Simulation summary

[Ru(C10H13N2O8)(H2O)] in aqueous solution, octahedral, doublet, ligand bound by 2 amine N and 3 carboxyl O, protonated at carboxyl O; ligand, in any protonation state: ethylenediaminetetraacetate; B3LYP-D4/C-PCM with no outer waters; largest harmonic vibrational wave number ν̃: 3776 cm⁻¹
C-type Y2O3, Mg_{Y}-V_{Y} associate, in the lowest-energy configuration along its migration path; PBEsol (remark: the pair may not be bound; a rival form or path lies close; not checked against measurements); P_min (q = -4, EF at VBM), lowest principal value of the elastic dipole tensor Pij (P > 0 for expansion): 5.4 eV; intermediate principal double-force moment of the defect (elastic dipole, positive = expansive), charge -4, Fermi level at the top of the valence band: 7.1 eV; largest eigenvalue of the defect force-dipole tensor at charge -4, with the Fermi level at the valence band edge (positive when the defect expands the lattice): 15.7 eV
bare zinc-blende ZnS(110), O atom (bonded to H and C, and to Zn of the surface; donating an H bond to S) of intact adsorbed EtOH, surface coverage 0.82 nm⁻²; r2SCAN on r2SCAN+rVV10 geometries; atoms-in-molecules (AIM) charge on O in the ground state: -1.23 e; Bader charge of O with the core hole (hole charge included): -0.79 e; Bader electron gain ΔN of the adsorbate in response to core ionization (overestimates the transferred charge): 0.19
ZB GaAs, Cu_{Ga}-Si_{As} associate, most stable geometry for each charge state; HSE06 (remark: the pair may not be bound; a charge isn't stable at this strain); Fermi level above EV at which the stable charge state changes between -2 and -3, for a hydrostatic volume change of +1.5%: 1.320 eV; ε(-2/-3) − E_VBM at +2% (001) biaxial strain, lowest-energy orientation: 1.182 eV; defect level E(-2/-3) − Ev in the most stable orientation, uniaxially stressed along [110] to -1% strain: 1.319 eV; defect level E(-2/-3) − Ev in the most stable orientation, uniaxially stressed along [110] to +1% strain: 1.322 eV